compound  case  functional  remark  result
H-covered Si(001)-2×1 with unrebonded SB steps  reaction SnCl4(g) + H* → SnCl3* + HCl(g) (exchange with a surface group; the two bonds swap partners) at a surface Si atom at a step's edge, 4.73 nm² cell  r2SCAN+rVV10  not checked against measurements  adsorption energy prior to reaction, negative for binding -0.37 eV; energy change on going from the separated reactants to the separated products 0.03 eV; product-complex energy relative to the separated reactants (products adsorbed, not yet desorbed) -0.25 eV; desorption energy of the gas-phase product 0.27 eV
β-Si3N4(0001) with 6.0 NH2 and 6.0 NH per nm²  reaction N-H* + ZrCp(NMe2)3 → N-Zr(C5H5)(NMe2)2* + HNMe2 (first ligand exchange), 1.50 nm² cell  rev-vdW-DF2//r2SCAN+rVV10  not checked against measurements  adsorption energy prior to reaction, negative for binding -0.79 eV; energy change on going from the separated reactants to the separated products -0.32 eV; reaction energy for the lowest-energy site found, between separated reactants and separated products -0.37 eV; product-complex energy relative to the separated reactants (products adsorbed, not yet desorbed) 0.14 eV
a-SiO<sub>2</sub> with 4.1 Si-CH<sub>3</sub> groups/nm²  etch step (*O)3Si(CH3) + HCl(g) → (*O)3SiCl + CH4(g) (HCl replacing CH3), reaction site: Si, initial bonds to O: 1.61, 1.64 and 1.66 Å, to C: 1.84 Å, bond broken: 1.84 Å, cell area: 1.45 nm²  HSE06-D3(BJ)//r2SCAN+rVV10  not checked against measurements; one patch of a glass that a learned potential made; one site of one small amorphous model  pre-reaction adsorption energy (negative = favorable) -0.40 eV
hydroxylated bixbyite Y<sub>2</sub>O<sub>3</sub>(111) with 3.1 bridging OH/nm²  reaction O-H* + SiMe3(NMe2) → O-SiMe3* + HNMe2 (first ligand exchange), in-plane supercell area 1.94 nm²  RPBE//r2SCAN+rVV10  not checked against measurements  adsorption energy prior to reaction, negative for binding 0.23 eV; energy change on going from the separated reactants to the separated products -0.55 eV; product-complex energy relative to the separated reactants (products adsorbed, not yet desorbed) -0.62 eV; desorption energy of the gas-phase product 0.07 eV
bare β-Ga2O3(010)  ligand transfer O* + SO2Cl2 → O-SO2Cl* + Cl*, which hands Cl to a top Ga atom (originally bonded to 3 O), 1.37 nm² cell  HSE06-D3(BJ)//r2SCAN+rVV10  not checked against measurements; the surface is metastable, as it has a lower form  pre-reaction adsorption energy, negative for a bound state -1.05 eV; energy change from the separated reactants to the product -4.01 eV
pristine AlN(10-10) surface  etch step *AlCl2 + Cl2(g) → *AlCl2-Cl + Cl (on 1 Al and 1 N) (Cl2 splitting its Cl-Cl bond; once the site has reacted with 2 Cl2), 0.93 nm² slab cell  HSE06-D3(BJ)//r2SCAN+rVV10  not checked against measurements  pre-reaction adsorption energy, negative for a bound state -1.07 eV
pristine GaN(10-10) surface  reaction SiMe3(NMe2) → SiMe3* + NMe2* (dissociative adsorption), in-plane supercell area 0.99 nm²  rev-vdW-DF2//r2SCAN+rVV10  not checked against measurements  adsorption energy prior to reaction, negative for binding -1.50 eV; energy change on going from the separated reactants to the product -1.86 eV
otherwise H-passivated Si(001)-2×1 surface  reaction SiHCl3(g) → SiHCl2* + Cl* (dissociative adsorption; SiHCl2 goes to the Ge atom and Cl to the Si atom) at neighbouring atoms of two dimers in one row (bare Si and bare Ge), in-plane supercell area 2.36 nm²  rev-vdW-DF2//r2SCAN+rVV10  not checked against measurements  adsorption energy prior to reaction, negative for binding -0.42 eV; energy change on going from the separated reactants to the product -2.28 eV
2×1-reconstructed Ge(100) with OH and H sharing each dimer and no alternation of the OH side along the row  reaction O-H* + MoO2Cl2 → O-MoO2Cl* + HCl (first ligand exchange), in-plane supercell area 1.28 nm²  HSE06-D3(BJ)//r2SCAN+rVV10 with a ωB97M-V cluster correction  not checked against measurements  adsorption energy prior to reaction, negative for binding -1.32 eV; energy change on going from the separated reactants to the separated products -0.61 eV; product-complex energy relative to the separated reactants (products adsorbed, not yet desorbed) -0.84 eV; desorption energy of the gas-phase product 0.23 eV
hydroxylated monoclinic HfO2(-111), with 2.3 terminal OH and 2.3 bridging OH per nm²  etch step *Hf + *OH + HBr(g) → *Hf-Br + H2O(g) (HBr turning OH into H2O), 1.31 nm² cell  ωB97M-V//r2SCAN+rVV10  not checked against measurements  pre-reaction adsorption energy, negative for a bound state -0.55 eV; energy change of reaction, separated reactants to products after desorption -0.53 eV; final-state energy before desorption, relative to the separated reactants -1.72 eV; desorption energy of the volatile product 1.19 eV
4H-SiC(0001) with single-bilayer steps and hydrogen passivation everywhere but the reaction site  reaction SiH2Cl2(g) → SiHCl2* + H* (dissociative adsorption; SiHCl2 goes to the C atom and H to the Si atom) at an atom of a step's edge and the lower terrace's nearest (bare C and bare Si), in-plane supercell area 2.62 nm²  rev-vdW-DF2//r2SCAN+rVV10  not checked against measurements  adsorption energy prior to reaction, negative for binding -0.54 eV; energy change on going from the separated reactants to the product -3.24 eV
fluorinated α-Al<sub>2</sub>O<sub>3</sub>(0001) with 15.3 F/nm²  ligand transfer F* + SiHCl(CH3)2 → Cl* + SiHF(CH3)2, which hands Cl to a top Al atom (originally bonded to 3 O and 3 F), 1.37 nm² slab cell  RPBE//r2SCAN+rVV10  not checked against measurements  pre-reaction adsorption energy, negative for a bound state 0.15 eV; ΔE<sub>r</sub> between separated reactants and separated products, surface in its lowest-lying structure found 0.96 eV
LaF3(0001)  ligand transfer F* + Sn(acac)2 → acac* + SnF(acac), which hands acac to a top La atom (originally bonded to 9 F), 1.33 nm² cell  rev-vdW-DF2//r2SCAN+rVV10  not checked against measurements  pre-reaction adsorption energy, negative for a bound state -1.20 eV; final-state energy before desorption, relative to the separated reactants -0.88 eV
bare Au(111) surface  etch step HBr(g) → Br (on 3 Au) + H (on 1 Au) (HBr breaking its H-Br bond), 1.16 nm² slab cell  RPBE//r2SCAN+rVV10  not checked against measurements  pre-reaction adsorption energy, negative for a bound state 0.14 eV; energy change from the separated reactants to the product 0.41 eV
clean Si(001)-(2×1) surface with a nearby P atom in the nearest equivalent top site without a bond to the reaction site  reaction Si2H6(g) → Si2H5* + H* (dissociative adsorption) at the two atoms of one dimer (bare Si and bare Si), in-plane supercell area 2.36 nm²  rev-vdW-DF2//r2SCAN+rVV10  not checked against measurements  adsorption energy prior to reaction, negative for binding -0.62 eV; energy change on going from the separated reactants to the product -2.37 eV
otherwise bare InP(001)(2×4) mixed-dimer surface  reaction AsH2C(CH3)3(g) + CH3* → AsHC(CH3)3* + CH4(g) (exchange with a surface group; the molecule's H atom bonds to the surface group's C atom, and the rest of the molecule stays on the surface) at a surface In atom, H adsorbed on a neighbouring P atom, 2.77 nm² slab cell  r2SCAN+rVV10  not checked against measurements  adsorption energy prior to reaction, negative for binding -0.88 eV; energy change on going from the separated reactants to the separated products -1.27 eV; product-complex energy relative to the separated reactants (products adsorbed, not yet desorbed) -1.41 eV; desorption energy of the gas-phase product 0.14 eV
clean GaN(10-10), with one In atom in the nearest like top site that isn't bonded to the site  reaction NH3(g) → NH2* + H* (dissociative adsorption; NH2 goes to the Ga atom and H to the N atom) at two bonded surface atoms (bare Ga and bare N), 1.32 nm² cell  HSE06-D3(BJ)//r2SCAN+rVV10  not checked against measurements; the adsorbed state is at another site  adsorption energy prior to reaction, negative for binding -1.67 eV
hydroxylated MgO(111), with 13.1 bridging OH per nm²  reaction O-H* + InMe3 → O-InMe2* + CH4 (first ligand exchange), A<sub>cell</sub> = 0.91 nm²  rev-vdW-DF2//r2SCAN+rVV10  not checked against measurements  adsorption energy prior to reaction (negative values indicate binding) -0.95 eV; final-state energy with the by-product desorbed, referenced to the isolated reactants -1.28 eV; reaction energy ΔE from non-interacting reactants to adsorbed products, desorption not included -1.43 eV; E<sub>des</sub> of the gas-phase product 0.15 eV
Ru(0001)-(2×2)-O surface (0.25 ML, hcp sites)  reaction SiH3(NiPr2) → SiH3* + NiPr2* (dissociative adsorption), in-plane supercell area 1.01 nm²  rev-vdW-DF2//r2SCAN+rVV10  not checked against measurements  adsorption energy prior to reaction, negative for binding -1.36 eV
fluorinated w-ZnO(10-10) (11.9 F/nm²)  ligand transfer F* + SiHCl(CH3)2 → Cl* + SiHF(CH3)2, which hands Cl to a top Zn atom (originally bonded to 4 F and 1 O), 1.34 nm² slab cell  RPBE//r2SCAN+rVV10  not checked against measurements; the surface is metastable, as it has a lower form  pre-reaction adsorption energy, negative for a bound state 0.50 eV; energy change of reaction, separated reactants to products after desorption -0.75 eV; final-state energy before desorption, relative to the separated reactants 0.36 eV; desorption energy of the volatile product -1.12 eV
Mo(110) clean surface  reaction AlMe3 → AlMe2* + Me* (dissociative adsorption), in-plane supercell area 1.12 nm²  RPBE//r2SCAN+rVV10  not checked against measurements  adsorption energy prior to reaction, negative for binding -0.56 eV; energy change on going from the separated reactants to the product -1.15 eV
β-ZrF<sub>4</sub>(100) slab  ligand transfer F* + AlH(CH3)2 → H* + AlF(CH3)2, which hands H to a top Zr atom (originally bonded to 6 F), 1.54 nm² slab cell  r2SCAN+rVV10  not checked against measurements  pre-reaction adsorption energy, negative for a bound state -1.84 eV; energy change of reaction, separated reactants to products after desorption 0.51 eV; final-state energy before desorption, relative to the separated reactants -1.57 eV; desorption energy of the volatile product 2.09 eV
hydroxylated bixbyite In<sub>2</sub>O<sub>3</sub>(111) with 3.4 bridging OH/nm²  reaction O-ZnEt* + H2O → O-Zn(OH)* + C2H6 (co-reactant's ligand exchange; following O-H* + ZnEt2 → O-ZnEt* + C2H6; the grafted Zn is bonded to one O and one OH of the surface), in-plane supercell area 1.78 nm²  HSE06-D3(BJ)//r2SCAN+rVV10  not checked against measurements  adsorption energy prior to reaction, negative for binding -1.02 eV; energy change on going from the separated reactants to the separated products -0.28 eV; reaction energy for the lowest-energy site found, between separated reactants and separated products -0.59 eV; product-complex energy relative to the separated reactants (products adsorbed, not yet desorbed) -0.69 eV; desorption energy of the gas-phase product 0.41 eV